the reaction MoBr4* → MoBr3* + Br* on Si-terminated Mo3Si(110) precovered with 3.7 N(CH3)2 per nm², 1.35 nm² cell | harmonic transition-state theory on RPBE//rev-vdW-DF2 (remark: the layer rearranges into a higher form than its reference, and a lower one may exist; the search may have missed a lower arrangement of the layer; may be too fast, as any rise to the separated fragments isn't counted; the reactant is unbound in this method, so this means little) | log10 k$_{fwd}$ (s⁻¹) at 200 °C: 9.2 | log10 k$_{fwd}$ (s⁻¹) at 300 °C: 9.8 | log10 k$_{fwd}$ (s⁻¹) at 400 °C: 10.1
hexagonal La$_{2}$O$_{3}$ in P$\bar{3}$m1, #164, Si$_\text{La}$-Va$_\text{O}$ pair, charge +2, spin 1/2, on the O site with 6 La at a mean 2.73 Å, about Cs symmetry, nucleus: La with 6 O at 2.32 to 2.70 Å, 4.14 Å from the atom with the most spin, mean of 2 alike | r2SCAN on HSE06 geometries | net unpaired spin inside the atomic Voronoi polyhedron: 0.101 electrons
(Mg, W)-codoped w-GaN with Mg on 12.5% and W on 4.17% of cation sites, cell and ions relaxed to zero stress, single Ga$_{40}$Mg$_{6}$W$_{2}$N$_{48}$ SQS cell | DFT-PBEsol (remark: the same calculation in r2SCAN+rVV10 missed its lab check) | electronic dielectric constant in the basal plane: 6.10 | out-of-plane optical dielectric constant (parallel to c): 6.44
cubic C in Fd$\bar{3}$m, #227, Zn$_\text{C}$, spin state with total moment 3 μB for defect charge +1 and 2 μB for defect charge 0 | DFT-r2SCAN (remark: the spin is unsure; the carrier changes its orbital on the way; such barriers missed their lab check, and real ones can be far lower) | Marcus barrier for valence-band hole capture by the 0 charge state: 0.32 eV
a-SiO$_{2}$ with F coverage of 4.1 nm⁻², C atom (bonded to 2 H, O and C; one of 3 alike) of intact adsorbed (3-aminopropyl)triethoxysilane, areal coverage of 0.69 per square nanometer | HSE06 ΔSCF on r2SCAN+rVV10 geometries (remark: not checked against measurements; one small patch, and a learned potential made the glass; the surface is metastable, as it has a lower form) | core-level C 1s binding-energy shift (relative to C bonded to 2 H, O and C in gaseous APTES): 0.63 eV
Ta5N6 in P63/mcm, Ga migration by the interstitial mechanism | RPBE on r2SCAN geometries (remark: not checked against measurements; may be a little too low, as the path may rely on the cell's periodic images) | migration energy in the (001) plane: 3.41 eV | upper bound on the 3D migration barrier: 5.62 eV | highest saddle-point energy along the Ga diffusion path relative to bulk Ga: 6.86 eV
rhombohedral BaTiO$_{3}$ in R3m, #160, In$_\text{Ti}$, μ$_{i}$ = μ$_{i}$(pure element) for every species | DFT-HSE06 (remark: a hybrid suits this metal reservoir poorly; not checked against measurements) | defect formation enthalpy with the Fermi energy at midgap: 5.62 eV | energetically most favorable charge state, Fermi level halfway between VBM and CBM: -1 e | ΔE$_{f}$(q = +1) with the Fermi energy at the VBM: 6.42 eV | ΔE$_{f}$(q = -1) with the Fermi energy at the VBM: 7.69 eV
4H-SiC in P63mc, Al on Si's site next to P on Si's site, 4H polytype, charge 0, C1 symmetry | PBEsol at r2SCAN's lattice | mean separation of the defect's phosphorus atom from 4 neighbouring carbon atoms: 1.814 angstrom
monoclinic ZrO$_{2}$, Au$_\text{Zr}$, charge +2, spin 1/2, about C1 symmetry, nucleus: O with 3 Zr at 2.07 to 2.13 Å, 2.66 Å from the atom with the most spin | DD-PBE0 on HSE06 geometries (remark: the sign means little, as η is near 1) | electric quadrupole interaction constant eQV_zz/h of O-17: -0.68 MHz
tetragonal ZrSiO$_{4}$ in I4$_{1}$/amd, #141, Nb$_\text{Zr}$ | DD-RSH-CAM | r$_{min}$(Nb–O), charge state q = +1: 2.05 angstrom | Nb off-site displacement, q = +1: 0.00 angstrom | r$_{min}$(Nb–O), charge state q = 0: 2.14 angstrom | Nb off-site displacement, q = 0: 0.00 angstrom
the gas-phase dissociative electron attachment e⁻ + Co(CO)(NO)(NMe3) → Co(CO)(NO)⁻ + NMe3 | r2SCAN-D4//ωB97X-D3(BJ) (remark: not checked against measurements) | thermochemical threshold at 0 K: -0.07 eV
reactant complex of the gas-phase addition MoO2(acac)2 + N2H4 → MoO(NH2NH)(acac)2(OH), singlet; acac: acetylacetonate | ωB97M-V//ωB97X-D3(BJ) (remark: not checked against measurements) | ΔH_298 with respect to the isolated reactants: -34.2 kJ mol⁻¹
trigonal HfS$_{2}$ in P$\bar{3}$m1, #164, 1T, tension along [2$\bar{1}$$\bar{1}$0], other stresses relaxed | r2SCAN+rVV10 | transverse strain ε_[01$\bar{1}$0] under an applied tensile strain of 1%: -0.2 % | transverse strain ε_[01$\bar{1}$0] under an applied tensile strain of 2.5%: -0.5 % | transverse strain ε_[01$\bar{1}$0] under an applied tensile strain of 5%: -1.0 % | transverse strain ε_[01$\bar{1}$0] under an applied tensile strain of 7.5%: -1.5 % | transverse strain ε_[01$\bar{1}$0] under an applied tensile strain of 10%: -2.1 % | transverse strain ε_[01$\bar{1}$0] under an applied tensile strain of 12.5%: -2.7 %
polar orthorhombic (Pca21) HfO2 with Sc on 6.25% of the cation sites and compensating vacancies on 1.56% of the O sites, (001) film at +2% biaxial strain, one quasi-random Hf30Sc2O63 cell, uniform polarization reversal with oxygen crossing the cation planes, through Pbcm | HSE06 on r2SCAN+rVV10 geometries | calculated VBM–CBM gap (at the transition state): 4.8 eV
the aqueous equilibrium [Pd(H2O)4]²⁺ + Br⁻ ⇌ [PdBr(H2O)3]⁺ + H2O | ωB97M-V/SMD//B3LYP-D4 with 12 explicit outer waters plus a DLPNO-CCSD(T) correction found without them (remark: the same calculation in ωB97M-V/SMD missed its lab check; the method's mean absolute error on like measurements is 2.3 log units; a structure keeps a stray imaginary mode) | log stability constant (log₁₀ K) at 25 °C: 8.0
antipolar orthorhombic (Pbca) ZrO2 with Tb on 12.5% of the cation sites and compensating vacancies on 3.12% of the O sites, stress-free, one quasi-random Zr28Tb4O62 cell | DFT (LDA) (remark: not checked against measurements) | shortest pseudocubic lattice parameter: 5.056 angstrom | intermediate pseudocubic lattice parameter: 5.098 angstrom | pseudocubic long-axis length: 5.192 angstrom